According to ωB97M-V//r2SCAN+rVV10, SF4 adsorbed on silicon (100)-(2×1) with one OH and one H on every dimer, the OH groups lined up on the same side of the row (associative (non-dissociative) adsorption at 0.85 nm⁻²) (remark: not checked against measurements; at best metastable, as a reacted form is lower in r2SCAN+rVV10) has an adsorption energy, negative when adsorption is favourable of -0.47 eV. At the rev-vdW-DF2//r2SCAN+rVV10 level, ZrCl4 on bare low-quartz SiO2(0001) with siloxane bridges (associative (non-dissociative) adsorption at 0.70 nm⁻²) (remark: not checked against measurements) shows an adsorption energy, negative when adsorption is favourable of -0.34 eV. According to rev-vdW-DF2//r2SCAN+rVV10, Mo(CO)6 on fluorinated m-HfO2(-111), surface F density 18.3 × 10¹⁴ cm⁻² (associative (non-dissociative) adsorption at 0.76 nm⁻²) (remark: not checked against measurements; the surface is metastable, as it has a lower form; a bond of the surface opens) has an adsorption energy, negative when adsorption is favourable of -0.44 eV. According to HSE06-D3//r2SCAN+rVV10, O2 bound to hydroxylated α-Al2O3(0001), areal density of bridging OH 15.3/nm² (associative (non-dissociative) adsorption at 0.73 nm⁻²) (remark: not checked against measurements) has an adsorption energy, negative when adsorption is favourable of -0.12 eV.